Simulation summary

Crystal	Space group	System	Functional	Remark	Result
Ti5Si3	P6_3/mcm	S bound to the Si vacancy, S next to 9 Ti and 2 Si, including the vacancy's formation, S taken from H2S with release of H2, removed Si referred to the pure element	r2SCAN+rVV10 on rescaled r2SCAN geometries	not checked against measurements	solution energy without ZPE correction -0.82 eV; solution energy including r2SCAN zero-point energy -0.91 eV
Mo3Al	Pm-3n	P bound to the Al vacancy, P next to 12 Mo, including the vacancy's formation, P taken from P2 gas, removed Al referred to the pure element	PBEsol on rescaled r2SCAN geometries	not checked against measurements	solution energy without ZPE correction -1.26 eV; solution energy including r2SCAN zero-point energy -1.24 eV
added Ru atom in a-CaMgSi2O6	-	charge +1, Fermi level at mid-gap, mean over cells' lowest sites	HSE06 on r2SCAN geometries	not checked against measurements; a learned potential made the glass	formation energy with μ_Ru set to the energy of an isolated Ru atom -2.33 eV
NiSi2	Fm-3m	Cd on Si's site, rich limits set by the pure elements or spontaneous vacancies, ignoring other compounds	RPBE on r2SCAN geometries	not checked against measurements	dissolution energy of Cd from bulk Cd (Ni-rich) 0.35 eV; dissolution energy of Cd from bulk Cd (Si-rich) 0.82 eV